Relaxed structures from a DFT study of the Ga vacancy at the As core of the Frank partial of vacancy type in GaAs (F-43m)

They can include metastable forms and reference structures, such as a clean host or a free molecule. Learned potentials proposed many of the starting structures, and made any amorphous part.

The defect in the dipole's cell (As308Ga307, charge -3), relaxed in r2SCAN:
615
Lattice="21.3215 -21.2769 -1.8854 20.0624 21.2769 1.9412 0 0 16.0337" pbc="T T T"
Ga 10.26 -3.597 -0.053
As 23.982 -11.878 0.047
Ga 26.308 -11.043 0.024
As 26.298 -8.579 0.03
Ga 21.703 -7.754 0.045
Ga 28.545 -7.6 0.006
As 33.077 -7.467 0.035
Ga 14.812 -7.389 0.049
Ga 7.858 -6.642 0.04
As 21.706 -5.309 0.041
As 28.529 -5.193 0.02
As 14.842 -4.963 0.049
Ga 24.007 -4.535 0.035
As 7.899 -4.181 0.027
Ga 30.58 -3.856 0.033
Ga 3.339 -2.969 0.028
As 24.059 -2.103 0.03
Ga 29.528 -1.694 0.039
Ga 26.341 -1.253 0.018
As 3.473 -0.488 0.042
As 37.708 -0.353 0.048
As 19.1 -18.338 0.09
Ga 21.489 -17.58 0.093
As 21.592 -15.116 0.07
Ga 23.962 -14.347 0.058
Ga 16.948 -14.092 0.07
As 17.001 -11.624 0.057
Ga 19.351 -10.944 0.057
Ga 12.43 -10.402 0.07
As 19.377 -8.494 0.05
As 12.444 -7.95 0.076
Ga 35.27 -6.266 0.053
Ga 17.185 -4.325 0.055
As 35.285 -3.736 0.05
Ga 37.636 -2.851 0.055
As 17.232 -1.908 0.075
Ga 19.543 -1.175 0.061
Ga 12.631 -0.55 0.08
As 12.542 1.8 0.826
Ga 9.617 7.465 1.728
Ga 7.482 3.521 1.921
As 7.441 6.125 1.924
As 14.073 7.656 1.937
As 9.576 9.968 1.861
Ga 11.69 11.314 1.91
Ga 27.516 -14.317 2
As 27.499 -11.803 2.026
Ga 29.714 -10.636 1.981
As 22.845 -8.583 2.049
As 29.771 -8.168 2.02
Ga 25.159 -7.757 2.036
As 8.955 -7.578 2.047
Ga 11.304 -6.967 2.048
Ga 31.895 -6.788 2.037
As 25.156 -5.303 2.038
As 11.312 -4.492 2.04
Ga 27.424 -4.374 2.024
As 31.907 -4.281 2.036
Ga 13.716 -4.103 2.042
As 4.486 -3.856 2.03
Ga 6.871 -3.188 2.039
Ga 34.056 -2.938 2.046
As 27.719 -1.943 2.028
As 13.682 -1.709 2.022
Ga 22.969 -1.251 2.043
As 7.122 -0.7 2.026
As 34.071 -0.302 2.039
Ga 4.794 0.305 2.02
Ga 38.947 0.457 2.049
Ga 31.884 1.001 2.03
As 23.01 1.176 2.038
Ga 25.322 1.939 2.03
Ga 18.518 2.096 2.047
As 5.003 2.8 2.004
As 32.16 3.482 2.019
Ga 34.542 4.036 2.021
As 25.309 4.349 2.024
As 18.512 4.525 2.036
Ga 27.654 4.916 2.019
Ga 20.806 5.298 2.024
As 34.654 6.524 2.009
As 27.729 7.351 2.004
As 20.84 7.737 1.996
Ga 30.106 7.861 2.006
Ga 23.156 8.471 1.998
Ga 16.309 8.566 1.983
As 30.126 10.314 1.996
As 23.184 10.914 1.983
As 16.304 11.016 1.959
Ga 25.524 11.595 1.987
Ga 18.602 11.857 1.969
As 25.555 14.04 1.975
As 18.63 14.315 1.957
Ga 20.967 15.095 1.966
As 21.033 17.554 1.957
As 22.684 -18.408 2.095
Ga 17.932 -17.483 2.091
As 25.15 -15.158 2.058
As 18.065 -15.001 2.077
Ga 20.432 -14.274 2.073
As 20.485 -11.808 2.063
As 13.548 -11.334 2.065
Ga 22.828 -11.044 2.051
Ga 15.902 -10.716 2.067
As 15.923 -8.269 2.063
Ga 18.269 -7.623 2.058
As 18.293 -5.188 2.058
Ga 20.609 -4.46 2.052
As 20.671 -2.023 2.051
Ga 16.058 -1.077 2.06
As 16.253 1.313 2.062
Ga 13.823 5.264 2.203
As 11.402 4.837 2.653
As 12.76 1.5 3.371
As 10.854 6.959 3.772
Ga 12.918 8.296 3.939
As 12.9 10.725 3.939
As 15.148 14.252 3.948
As 17.499 17.598 3.948
As 19.957 20.873 3.946
Ga 26.299 -11.044 4.032
As 26.293 -8.579 4.04
As 12.444 -7.938 4.033
Ga 28.528 -7.575 4.018
As 33.073 -7.458 4.049
As 28.52 -5.176 4.032
Ga 24.012 -4.54 4.048
Ga 30.58 -3.853 4.037
As 35.285 -3.732 4.05
Ga 3.343 -2.967 4.026
As 17.234 -1.91 4.039
Ga 29.526 -1.693 4.019
Ga 26.344 -1.263 4.048
Ga 19.544 -1.171 4.04
As 3.477 -0.485 3.997
Ga 1.152 0.396 3.991
As 30.56 0.494 4.04
Ga 35.36 0.516 4.034
As 26.405 1.128 4.048
Ga 21.879 2.017 4.035
Ga 15.052 2.122 3.993
As 35.615 3.053 4.03
Ga 3.771 3.636 3.975
As 28.74 4.101 4.043
As 21.914 4.452 4.03
Ga 31.125 4.477 4.037
Ga 24.223 5.184 4.038
As 31.212 6.936 4.016
Ga 33.575 7.483 4.016
As 24.274 7.615 4.001
As 17.439 7.774 3.998
Ga 26.614 8.267 3.986
Ga 19.731 8.579 4.004
As 26.642 10.7 3.985
As 19.745 11.028 3.979
Ga 29.015 11.245 3.995
Ga 15.131 11.775 3.96
Ga 22.069 11.787 3.985
As 22.111 14.242 3.972
Ga 24.462 14.955 3.981
Ga 17.461 15.128 3.958
Ga 19.864 18.396 3.956
As 19.103 -18.338 4.096
Ga 21.494 -17.583 4.095
As 21.594 -15.117 4.078
Ga 23.962 -14.348 4.062
Ga 16.948 -14.096 4.082
As 23.977 -11.879 4.056
As 17.002 -11.628 4.077
Ga 19.353 -10.945 4.069
Ga 12.435 -10.389 4.053
As 19.379 -8.495 4.066
Ga 21.706 -7.757 4.058
Ga 14.809 -7.369 4.068
Ga 7.857 -6.65 4.053
Ga 35.271 -6.259 4.06
As 21.709 -5.313 4.058
As 14.832 -4.938 4.064
Ga 17.182 -4.327 4.06
As 7.893 -4.192 4.054
Ga 10.26 -3.654 4.14
Ga 37.636 -2.848 4.062
As 24.06 -2.107 4.053
Ga 12.678 -0.799 4.068
As 37.709 -0.35 4.051
Ga 8.223 0.098 4.127
As 19.586 1.26 4.06
As 8.586 2.586 4.056
As 15.152 4.512 4.088
Ga 17.417 5.341 4.052
Ga 11.091 3.073 4.287
As 10.33 -1.246 4.749
Ga 28.625 1.803 4.799
Ga 9.544 7.399 5.82
As 9.584 9.927 5.849
As 7.361 6.155 5.906
Ga 11.686 11.326 5.934
Ga 27.504 -14.311 6.049
As 27.494 -11.799 6.039
Ga 29.713 -10.636 5.971
As 29.769 -8.165 6.014
Ga 31.893 -6.775 6.047
Ga 27.429 -4.375 6.046
As 31.902 -4.267 6.048
As 4.458 -3.865 6.036
Ga 6.823 -3.179 6.044
As 27.741 -1.945 6.046
As 34.135 -0.333 6.048
Ga 4.666 0.324 6.014
Ga 31.947 0.88 6.04
As 22.944 1.169 6.047
Ga 25.233 1.9 6.038
Ga 18.44 2.109 6.048
As 4.958 2.811 5.99
As 32.157 3.418 6.03
Ga 7.394 3.6 6.01
Ga 34.526 4.028 6.033
As 25.344 4.332 6.025
Ga 27.675 5.048 6.023
Ga 20.82 5.293 6.04
As 34.653 6.518 6.024
As 27.713 7.447 6.011
As 14.002 7.514 5.975
As 20.865 7.735 6.002
Ga 30.107 7.883 6.013
Ga 16.255 8.506 5.997
Ga 23.175 8.475 6.005
As 30.131 10.334 6.004
As 23.189 10.916 5.99
As 16.282 10.975 5.971
Ga 25.532 11.578 5.995
Ga 18.587 11.838 5.98
As 25.558 14.027 5.987
As 18.622 14.302 5.966
Ga 20.962 15.09 5.972
As 21.033 17.553 5.961
As 22.68 -18.408 6.105
Ga 17.933 -17.484 6.098
As 25.143 -15.155 6.075
As 18.068 -15.002 6.087
Ga 20.435 -14.274 6.083
As 20.488 -11.808 6.074
As 13.537 -11.307 6.074
Ga 22.83 -11.045 6.064
Ga 15.895 -10.705 6.081
As 22.85 -8.584 6.061
As 15.91 -8.254 6.083
Ga 25.163 -7.759 6.051
As 8.969 -7.579 6.059
Ga 18.261 -7.619 6.071
Ga 11.351 -7.085 6.063
As 25.161 -5.305 6.052
As 18.277 -5.184 6.071
As 11.396 -4.665 6.063
Ga 20.596 -4.459 6.061
Ga 13.736 -4.026 6.069
Ga 34.072 -2.954 6.056
As 20.627 -2.024 6.063
As 13.852 -1.597 6.051
Ga 22.934 -1.258 6.053
Ga 16.192 -1.038 6.056
As 6.906 -0.673 6.062
Ga 38.957 0.455 6.057
As 16.128 1.366 6.058
As 18.524 4.536 6.065
Ga 13.987 5.059 6.141
As 12.03 3.523 6.547
As 10.335 -1.194 7.291
Ga 28.624 1.808 7.276
Ga 12.649 -0.506 7.887
As 10.704 6.981 7.874
As 12.887 10.695 7.944
Ga 28.547 -7.6 8.042
As 28.532 -5.194 8.046
As 7.904 -4.166 8.044
Ga 10.271 -3.599 7.965
Ga 3.347 -2.964 8.04
Ga 26.34 -1.255 8.037
As 3.487 -0.48 8.048
Ga 8.284 0.21 7.967
Ga 1.157 0.394 8.028
As 30.557 0.497 8.038
As 26.402 1.136 8.031
As 19.571 1.263 8.048
As 8.594 2.852 8.045
As 35.617 3.05 8.036
Ga 3.76 3.641 7.987
As 28.736 4.111 8.012
As 21.934 4.45 8.039
Ga 31.124 4.481 8.017
Ga 24.239 5.184 8.015
As 31.212 6.941 8.017
Ga 33.572 7.502 8.022
As 24.277 7.615 8.015
As 17.469 7.796 7.996
Ga 12.849 8.247 7.96
Ga 26.616 8.266 8.032
Ga 19.759 8.59 7.999
As 26.641 10.699 8.011
As 19.754 11.035 7.985
Ga 29.011 11.247 8.008
Ga 15.116 11.773 7.964
Ga 22.076 11.79 7.992
As 22.107 14.241 7.98
As 15.145 14.256 7.955
Ga 24.455 14.95 7.985
Ga 17.461 15.133 7.965
As 17.505 17.604 7.955
Ga 19.873 18.403 7.963
As 19.986 20.881 7.952
As 19.1 -18.339 8.103
Ga 21.488 -17.579 8.105
As 21.595 -15.115 8.089
Ga 23.963 -14.344 8.085
Ga 16.951 -14.091 8.09
As 23.983 -11.878 8.069
As 17.004 -11.623 8.083
Ga 26.308 -11.044 8.059
Ga 19.354 -10.943 8.078
Ga 12.431 -10.389 8.09
As 26.301 -8.581 8.055
As 19.379 -8.492 8.074
As 12.439 -7.933 8.099
Ga 21.706 -7.754 8.065
As 33.071 -7.453 8.056
Ga 14.797 -7.336 8.087
Ga 7.864 -6.628 8.055
Ga 35.271 -6.26 8.074
As 21.706 -5.309 8.064
As 14.812 -4.89 8.098
Ga 24.008 -4.537 8.055
Ga 17.171 -4.309 8.074
Ga 30.581 -3.853 8.056
As 35.286 -3.733 8.068
Ga 37.637 -2.85 8.072
As 24.056 -2.103 8.053
As 17.206 -1.89 8.099
Ga 29.528 -1.693 8.059
Ga 19.527 -1.167 8.08
As 37.709 -0.352 8.062
Ga 35.361 0.515 8.06
Ga 21.871 2.016 8.056
Ga 15.034 2.135 8.109
Ga 17.445 5.374 8.086
Ga 10.536 4.541 8.226
As 15.188 4.532 8.166
As 12.638 1.891 8.351
Ga 9.463 7.602 9.852
As 9.525 10.056 9.909
Ga 11.689 11.335 9.944
Ga 27.424 -4.372 10.046
As 4.485 -3.855 10.044
As 27.72 -1.941 10.047
As 7.12 -0.698 10.046
Ga 4.79 0.295 10.042
Ga 31.885 1.001 10.047
Ga 25.311 1.941 10.048
As 4.93 2.804 10.013
As 32.161 3.483 10.037
Ga 7.32 3.618 9.992
Ga 34.543 4.037 10.038
As 25.306 4.352 10.043
Ga 27.652 4.919 10.038
Ga 20.853 5.305 10.047
As 7.356 6.19 9.967
As 34.656 6.526 10.026
As 27.73 7.355 10.022
As 14.097 7.652 9.958
As 20.859 7.744 10.016
Ga 30.107 7.867 10.023
Ga 23.171 8.479 10.016
Ga 16.34 8.58 9.993
As 30.128 10.324 10.014
As 23.193 10.921 10.001
As 16.308 11.025 9.973
Ga 25.532 11.603 10.004
Ga 18.61 11.864 9.986
As 25.563 14.048 9.992
As 18.633 14.321 9.973
Ga 20.972 15.101 9.982
As 21.038 17.56 9.972
As 22.664 -18.411 10.113
Ga 17.936 -17.486 10.108
As 25.141 -15.156 10.095
As 18.068 -15.005 10.094
Ga 20.435 -14.276 10.094
Ga 27.504 -14.31 10.103
As 20.488 -11.81 10.082
As 27.493 -11.799 10.073
As 13.548 -11.327 10.082
Ga 22.83 -11.046 10.076
Ga 15.898 -10.699 10.085
Ga 29.706 -10.631 10.074
As 22.848 -8.586 10.068
As 15.916 -8.244 10.083
As 29.77 -8.164 10.063
Ga 25.161 -7.758 10.06
As 8.964 -7.558 10.065
Ga 18.266 -7.609 10.077
Ga 11.312 -6.933 10.075
Ga 31.896 -6.784 10.068
As 25.158 -5.304 10.057
As 18.281 -5.171 10.078
Ga 20.6 -4.452 10.069
As 11.311 -4.447 10.074
As 31.907 -4.278 10.058
Ga 13.681 -3.916 10.073
Ga 6.868 -3.186 10.064
Ga 34.057 -2.938 10.066
As 20.655 -2.014 10.072
As 13.59 -1.464 10.07
Ga 22.957 -1.246 10.06
Ga 16.023 -1.046 10.084
As 34.073 -0.301 10.056
Ga 38.947 0.456 10.063
As 22.994 1.181 10.059
As 16.221 1.338 10.065
Ga 18.503 2.103 10.063
As 18.57 4.532 10.067
Ga 14.022 5.253 10.182
As 11.565 4.82 10.555
As 10.841 6.918 11.725
Ga 3.336 -2.973 12.039
Ga 29.527 -1.692 12.039
As 3.462 -0.491 12.009
Ga 1.141 0.392 12.009
As 8.389 2.594 12.045
As 35.617 3.052 12.047
Ga 3.735 3.642 12.013
As 31.213 6.94 12.032
Ga 33.576 7.488 12.033
As 24.279 7.619 12.022
As 17.459 7.799 12.015
Ga 12.912 8.274 11.953
Ga 26.619 8.274 12.006
Ga 19.749 8.594 12.021
As 12.896 10.71 11.953
As 26.648 10.709 12.003
As 19.753 11.038 11.996
Ga 29.022 11.261 12.013
Ga 15.128 11.768 11.978
Ga 22.076 11.794 12.002
As 15.147 14.248 11.964
As 22.113 14.246 11.99
Ga 24.464 14.957 11.996
Ga 17.46 15.126 11.975
As 17.499 17.597 11.965
Ga 19.863 18.396 11.971
As 19.958 20.873 11.957
As 19.103 -18.341 12.117
Ga 21.493 -17.585 12.124
As 21.592 -15.12 12.103
Ga 23.959 -14.353 12.102
Ga 16.948 -14.098 12.095
As 23.976 -11.882 12.082
As 17.003 -11.63 12.084
Ga 26.297 -11.043 12.075
Ga 19.352 -10.945 12.084
Ga 12.438 -10.379 12.071
As 26.291 -8.578 12.067
As 19.379 -8.494 12.078
As 12.444 -7.924 12.052
Ga 21.705 -7.755 12.072
Ga 28.524 -7.57 12.054
As 33.079 -7.474 12.065
Ga 14.797 -7.315 12.073
Ga 7.861 -6.645 12.075
Ga 35.271 -6.267 12.079
As 21.708 -5.31 12.07
As 28.519 -5.172 12.056
As 14.805 -4.863 12.069
Ga 24.009 -4.536 12.062
Ga 17.168 -4.301 12.08
As 7.894 -4.185 12.079
Ga 30.58 -3.853 12.059
As 35.285 -3.737 12.067
Ga 37.636 -2.85 12.079
As 24.059 -2.103 12.064
As 17.201 -1.881 12.067
Ga 26.343 -1.257 12.061
Ga 19.521 -1.157 12.06
As 37.71 -0.352 12.067
As 30.56 0.496 12.056
Ga 35.361 0.516 12.051
As 26.403 1.133 12.061
As 19.551 1.274 12.093
As 12.753 1.763 12.054
Ga 21.857 2.02 12.057
Ga 15.143 2.175 12.052
As 28.74 4.105 12.06
As 21.918 4.455 12.067
Ga 31.126 4.48 12.054
As 15.234 4.552 12.132
Ga 24.228 5.187 12.065
Ga 17.485 5.375 12.07
Ga 10.256 -3.623 12.184
Ga 8.195 0.069 12.159
Ga 10.742 3.275 12.215
Ga 12.668 -0.631 12.276
As 10.318 -1.212 12.841
Ga 28.625 1.807 12.812
As 9.626 9.839 13.878
Ga 29.744 -10.676 13.988
As 29.779 -8.193 14.027
Ga 4.628 0.316 14.037
As 4.911 2.796 14.013
As 32.159 3.418 14.045
Ga 34.528 4.028 14.049
As 25.347 4.335 14.049
Ga 27.677 5.051 14.043
As 7.406 6.097 13.957
As 34.653 6.517 14.038
Ga 9.675 7.254 13.988
As 13.979 7.477 13.98
As 27.716 7.451 14.03
As 20.859 7.735 14.024
Ga 30.11 7.888 14.03
Ga 16.224 8.483 14.004
Ga 23.171 8.475 14.025
As 30.135 10.341 14.02
As 23.19 10.916 14.008
As 16.277 10.959 13.984
Ga 11.686 11.301 13.959
Ga 25.533 11.581 14.013
Ga 18.58 11.829 13.995
As 25.56 14.031 14.004
As 18.618 14.296 13.982
Ga 20.957 15.086 13.989
As 21.027 17.548 13.977
As 22.683 -18.411 14.134
Ga 17.932 -17.486 14.116
As 25.163 -15.164 14.099
As 18.064 -15.004 14.102
Ga 20.428 -14.275 14.101
Ga 27.546 -14.343 14.082
As 20.484 -11.809 14.089
As 27.511 -11.82 14.06
As 13.538 -11.31 14.086
Ga 22.824 -11.044 14.082
Ga 15.895 -10.708 14.081
As 22.846 -8.583 14.076
As 15.913 -8.258 14.067
Ga 25.157 -7.752 14.067
As 8.969 -7.583 14.078
Ga 18.262 -7.618 14.079
Ga 11.35 -7.082 14.085
Ga 31.895 -6.789 14.061
As 25.158 -5.299 14.066
As 18.278 -5.182 14.076
As 11.397 -4.658 14.088
Ga 20.596 -4.457 14.071
Ga 27.423 -4.366 14.061
As 31.905 -4.277 14.064
Ga 13.732 -4.005 14.115
As 4.444 -3.874 14.053
Ga 6.807 -3.198 14.069
Ga 34.072 -2.957 14.072
As 20.628 -2.022 14.069
As 27.739 -1.938 14.06
Ga 22.935 -1.257 14.064
Ga 16.173 -1.019 14.104
As 6.864 -0.695 14.08
As 34.135 -0.335 14.064
Ga 38.953 0.453 14.075
Ga 31.949 0.879 14.055
As 22.943 1.171 14.059
Ga 25.231 1.902 14.052
Ga 18.415 2.113 14.106
Ga 7.348 3.518 14.14
As 18.502 4.541 14.114
Ga 13.851 4.983 14.092
Ga 20.804 5.293 14.076
As 13.831 -1.574 14.19
As 16.094 1.385 14.163
As 12.153 3.086 14.157
Ga 28.625 1.807 15.288
As 10.302 -1.172 15.369
As 10.954 6.59 15.918
Ga 8.173 0.229 15.971
Ga 1.149 0.393 16.05
As 26.404 1.137 16.044
As 8.694 2.657 16.004
Ga 3.772 3.629 16.036
As 28.74 4.109 16.028
Ga 31.127 4.48 16.033
Ga 24.232 5.184 16.037
As 31.212 6.941 16.032
Ga 33.573 7.5 16.036
As 24.274 7.615 16.034
As 17.428 7.773 16.013
Ga 12.776 8.207 15.962
Ga 19.723 8.571 16.015
As 12.899 10.665 15.955
As 26.64 10.698 16.028
As 19.74 11.02 16.002
Ga 29.012 11.244 16.027
Ga 15.114 11.755 15.979
Ga 22.063 11.779 16.008
As 15.144 14.242 15.972
As 22.098 14.231 15.997
Ga 24.446 14.941 16.001
Ga 17.457 15.126 15.982
As 17.501 17.598 15.972
Ga 19.868 18.398 15.981
As 19.979 20.876 15.972
As 30.558 0.496 16.053
Ga 35.36 0.514 16.077
As 19.588 1.256 16.072
Ga 21.881 2.014 16.074
As 35.616 3.049 16.053
As 21.926 4.449 16.065
Ga 17.31 5.344 16.104
Ga 26.613 8.266 16.051
Ga 14.926 2.125 16.242
As 15.016 4.531 16.194
